| Crystal | System | Theory | Result |
|---|---|---|---|
| 2×1 reconstructed Si0.5Ge0.5(100) surface, each dimer atom bearing one H, with Cl substituted for H at a density of 3.3 per square nanometre | recoil ejection of SiCl from the surface, individual trajectory after a 8.046 eV surface-normal kick toward the vacuum on SiCl as a whole, linked to the slab by 3 Si–Ge bonds, its Si located 1.93 Å below the uppermost atom, 1.22 nm² cell at 0 K | r2SCAN molecular dynamics | normal translational energy of SiCl at t = 126.7 fs 0.81 eV; normal translational energy of SiCl at t = 161.9 fs 0.54 eV; normal translational energy of SiCl at t = 205.9 fs 0.36 eV |
| α-cristobalite SiO2(101) surface with 4.9 Cl atoms per nm² | recoil ejection of SiCl from the surface, individual trajectory after a 39.05 eV surface-normal kick toward the vacuum on SiCl as a whole, linked to the slab by 3 Si–O bonds, its Si located 1.88 Å below the uppermost atom, 1.63 nm² cell at 0 K | r2SCAN molecular dynamics | normal translational energy of SiCl at t = 4.97 fs 36.03 eV; normal translational energy of SiCl at t = 10.02 fs 30.31 eV; normal translational energy of SiCl at t = 15.19 fs 25.47 eV; normal translational energy of SiCl at t = 21.38 fs 22.59 eV; normal translational energy of SiCl at t = 27.75 fs 21.03 eV; normal translational energy of SiCl at t = 33.41 fs 19.74 eV |